optB88-vdW//rev-vdW-DF2 run on the reaction AlHCl2* → AlHCl* + Cl* on Cu(111) (remark: this method puts whole depositions too far uphill) finished: ΔE of reaction with adsorbates at infinite separation = 0.35 eV